First-principles data

Crystal, Method, Total energy change from the initial state [eV]
"Si: silicon with 3 C, 1 O and 1 H added, in charge state −1, structure 8a3379", DFT-r2SCAN, -1.96
"HfO2: polar orthorhombic HfO2 with 1 H added, in charge state +1, structure 7dbc4e", PBEsol, -0.55